DFT results

According to DFT-r2SCAN, TlRbLi2TeSe (Pm) has a hole mass (harmonic mean over directions) of 0.616 m_e.

According to r²SCAN+D3(BJ), orthorhombic cyclooctasulfur oxide (Pca2_1) (under 2 GPa) has a hole mass (harmonic mean over directions) of 1.520 m_e.

According to DFT-PBEsol, beta-Y2NCl3 (+2.4% [010] uniaxial strain, lateral dimensions fixed) has a hole mass (harmonic mean over directions) of 2.371 m_e, an energy relative to the unstrained cell of 3.549 meV/atom and a uniaxial stress, positive in tension of 2.186 GPa.

At the HLE17 level, orthorhombic PbH3Cl (Cmc2_1) (under 1 GPa) (remark: doubtful) shows a hole mass (harmonic mean over directions) of 1.761 m_e.

At the DFT-PBEsol level, monoclinic ordered Zn0.6Cd0.4S0.4Te0.6 (Cm) shows a hole mass (harmonic mean over directions) of 0.368 m_e.

At the DFT (LDA) level, CsKPb2As2 (P3m1) shows a hole mass (harmonic mean over directions) of 0.385 m_e.

At the rev-vdW-DF2 level, trigonal Sc2H2FBr3 (P3m1) (remark: doubtful: two programs disagree under rev-vdW-DF2) shows a hole mass (harmonic mean over directions) of 1.460 m_e.

At the DFT-PBEsol level, Y2GaAlN4 (C2/m) (-0.5% uniaxial strain along [010]) shows a hole mass (harmonic mean over directions) of 0.521 m_e, an energy relative to the unstrained cell of 0.158 meV/atom and a uniaxial stress, positive in tension of -0.830 GPa.